formula, symmetry, system, functional, remark, formation enthalpy [eV atom⁻¹]
WPt6Ti5, Cmmm, -, vdW-DF2, doubtful: it includes the strain energy of another functional's geometry, -0.7
ScRhGeAl4, P4/mmm, -, MS0, -, -0.6
manganese aluminum germanide, I4mm, -, SevenNet-0 (machine-learned potential), -, -0.2
Sc2AsSb, P4/mmm, -, HSE06 hybrid DFT, doubtful: it includes the strain energy of another functional's geometry, -1.3
CoW3, Fm-3m, -, PET-OMat-S (machine-learned potential), -, 0.2
Mo2Sn3S6Se4, P3m1, -, rev-vdW-DF2, -, -0.4
CrPt9Cu2, P4/mmm, -, MS1, doubtful: it includes the strain energy of another functional's geometry, -0.2
Sc6IrCo, I4/mmm, -, PET-OMat-S (machine-learned potential), -, -0.3
Cr3Si-type Nb3Pt, -, -, r²SCAN+rVV10, -, -0.5
Li5RuO4, C2/m, -, r2SCAN meta-GGA, -, -1.9
Zr4Pd5In, P4/mmm, -, r²SCAN+SOC, -, -0.6
RbNaCu2H4, F-43m, -, r²SCAN-L, -, -0.1
In2Al7, P-31m, -, SevenNet-0 (machine-learned potential), -, 0.1
Nb2CSe2, R-3m, initial space group C2/m, RPA@r²SCAN, -, -0.9
LuZn4, I4/mmm, -, DFT (PBEsol), -, -0.2
Sc4SnSe3, Cmmm, -, r2SCAN meta-GGA, -, -1.5